rhombohedral TiNa2TeO6 in R3, No. 146, N_O (site 2 of 2), 1/18 substitution by HSE -> theoretical largest energy gap near the Fermi level 2.521 eV, theoretical gap between the highest occupied and lowest unoccupied levels 2.521 eV, net μ_spin per cell 1 μB, largest local spin magnetic moment μ_spin 0.725 μB